DFT results

With DFT (r2SCAN), we obtain for a substitutional Ni impurity at the Hf site (NiHf) in monoclinic HfO2 (P2_1/c, #14) (most favourable atomic arrangement for each defect charge) (remark: the spin is unsure; the supercell may bias an open shell's anisotropy; not checked against measurements) a lowest eigenvalue of the elastic dipole tensor in charge state 0 (positive for lattice expansion) of -10.5 eV, an intermediate eigenvalue of the elastic dipole tensor in charge state 0 (positive for lattice expansion) of -2.4 eV and a largest eigenvalue of the defect force-dipole tensor at charge 0 (positive when the defect expands the lattice) of 2.6 eV.

Calculations on C on Si's site next to Sn on Si's site in diamond cubic Si (Fd-3m) (in its lowest form at each charge) with hybrid DFT (HSE06) yield a lowest eigenvalue of the elastic dipole tensor in charge state 0 (positive for lattice expansion) of -8.5 eV, an intermediate eigenvalue of the elastic dipole tensor in charge state 0 (positive for lattice expansion) of -8.5 eV and a largest eigenvalue of the defect force-dipole tensor at charge 0 (positive when the defect expands the lattice) of -6.4 eV.